Within LDA on r²SCAN+rVV10 geometries, an (010)-oriented 180° domain boundary in polar orthorhombic Hf₀.₅Zr₀.₅O₂, space group Pca2_1 (with the tetragonal pattern kept and the polar layers in register, cations ordered in planes that alternate along c, at +1% biaxial strain across the polar axis) (remark: not checked against measurements; may be far too low, as this method favours a form midway through the step) is found to have a DW motion barrier for a uniform one-step displacement of the whole wall, O confined to its cation tetrahedron of 43.2 mJ/m². an (010)-oriented 180° domain boundary in polar orthorhombic HfO₂, space group Pca2_1 (0% a-axis and +1.5% b-axis strain transverse to the polar axis, tetragonal pattern maintained, polar layers in registry) was studied in LDA on r²SCAN+rVV10 geometries (remark: not checked against measurements; may be far too low, as this method favours a form midway through the step), where its DW motion barrier for a uniform one-step displacement of the whole wall, O confined to its cation tetrahedron equals 61.8 mJ/m².